Simulation summary

Formula  Case  Theory  Remark  Result
a parallel bilayer of MoS2 in AbA BcB stacking  under a vertical pressure of 2 GPa, sites lettered from the bottom, anions in capitals  HSE06 on r²SCAN+rVV10 geometries  not checked against measurements  computed band gap 1.51 eV
MgO:Be (rock salt, 4 Be_Mg in 16 f.u.)  one quasi-random cell, (111) film clamped to the lattice of VN, space group P1  DD-PBE0 on r²SCAN+rVV10 geometries  not checked against measurements; for one orientation of the dopants  computed band gap 7.90 eV
C-substituted ZrO2 (monoclinic, P21/c) with a C cation fraction of 3.12%  stress-free, one quasi-random Zr31CO64 cell  HSE06  not checked against measurements  computed band gap (counting any defect levels) 5.30 eV
perovskite BaSnO3  (001) film at -1% biaxial strain, space group P4/mmm  G0W0@PBEsol on r²SCAN+rVV10 geometries  not checked against measurements; functionals give different space groups  computed band gap 2.92 eV
monoclinic (P21/c) ZrO2 with La on 12.5% of the cation sites and compensating vacancies on 3.12% of the O sites, with the dopants filling adjacent cation planes in turn, normal to the polar phase's b axis  stress-free, Zr28La4O62 cell  HSE06  not checked against measurements  computed band gap (counting any defect levels) 5.02 eV
polar orthorhombic (Pca21) Hf0.5Zr0.5O2 with Sc on 6.25% of the cation sites and compensating vacancies on 1.56% of the O sites  (111) film at -3% biaxial strain, one quasi-random Hf15Zr15Sc2O63 cell, uniform polarization reversal through the tetragonal structure  HSE06 on r²SCAN+rVV10 geometries  -  computed band gap (at the transition state) 5.42 eV
polar orthorhombic (Pca21) ZrO2 with Sn on 6.25% of the cation sites and uncompensated vacancies on 3.12% of the O sites  stress-free, one quasi-random Zr30Sn2O62 cell  r²SCAN+rVV10  not checked against measurements  computed band gap (counting any defect levels) 2.74 eV
wurtzite GaN doped with 4.17% Dy on the cation sites  stress-free, one quasi-random Ga46Dy2N48 cell  HSE06  this method missed its lab check; 4f levels left out  computed band gap (counting any defect levels) 3.21 eV
AbC AbC stacking configuration of the parallel PtS2-on-HfS2 bilayer  sites lettered from the bottom, anions in capitals, strained to a common lattice  LDA  not checked against measurements  computed band gap 0.59 eV
polar orthorhombic Hf0.5Zr0.5O2 (space group Pca2₁)  (001) film at -3% biaxial strain, one quasi-random Hf16Zr16O64 cell, lowest unconstrained path found for polarization reversal in 32 formula units  HSE06 on r²SCAN+rVV10 geometries  -  computed band gap (at the transition state) 5.68 eV
anatase polymorph of TiO2 with 1 O-site vacancy and substitution of 2 Ti by Sc per 12 formula units  lowest arrangement found, stress-free, space group P1  HSE06 on r²SCAN+rVV10 geometries  not checked against measurements  computed band gap 4.31 eV
rutile-phase TiO2 with 4 substitutional Zr on the Ti sublattice per 8-formula-unit supercell  one quasi-random cell, stress-free, space group Cm  HSE06 on r²SCAN+rVV10 geometries  not checked against measurements; its symmetry isn't settled  computed band gap 3.85 eV
tungsten-doped, titanium-deficient rutile TiO2 (2 W_Ti and 1 Ti vacancy per 8-formula-unit supercell)  lowest arrangement found, stress-free, space group C2/m  r²SCAN+rVV10  not checked against measurements; its symmetry isn't settled  computed band gap 2.35 eV
antipolar orthorhombic Pbca Hf0.5Zr0.5O2 with a silicon cation fraction of 6.25%  clamped to the polar phase's (111) plane at +3% biaxial strain, in its own lowest orientation, one quasi-random Hf15Zr15Si2O64 cell  HSE06 on r²SCAN+rVV10 geometries  not checked against measurements  computed band gap (counting any defect levels) 5.15 eV
polar orthorhombic (Pca21) HfO2 with Al on 6.25% of the cation sites and compensating vacancies on 1.56% of the O sites  (001) film at -2% biaxial strain, one quasi-random Hf30Al2O63 cell, uniform polarization reversal with the polar and spacer layers swapping roles  HSE06 on r²SCAN+rVV10 geometries  -  computed band gap (at the transition state) 5.57 eV
polar orthorhombic (Pca21) Hf0.5Zr0.5O2 with Cd on 6.25% of the cation sites and compensating vacancies on 3.12% of the O sites  stress-free, one quasi-random Hf15Zr15Cd2O62 cell  HSE06  not checked against measurements  computed band gap (counting any defect levels) 4.74 eV